Within PET-MAD-S 1.6 (machine-learned potential), the (110) surface of Y3Au2Ge4 (C2/m) (8.0 Å film) is found to have an E_surf of 1.0 J/m^2.